Computed values

At the r2SCAN+rVV10 level, Mo(NtBu)2(NMe2)2 adsorbed on α-cristobalite SiO2(101) with 4.9 single silanols per nm² (molecular adsorbate, areal density 0.61 nm⁻²) shows a shortest H-bond distance r(H···N), surface O-H donor of 1.75 Å, a largest change in d(Mo–N) from the free to the adsorbed molecule of 0.021 Å and a largest change in d(C–N) from the free to the adsorbed molecule of 0.019 Å.